First-principles data

crystal, symmetry, case, theory, strain energy [meV per atom], mean in-plane normal stress in the tension-positive convention [GPa]
ordered InP0.5As0.5, P-4m2, -1% biaxial strain in the (110) plane, GFN1-xTB (tight binding), 0.974, -0.593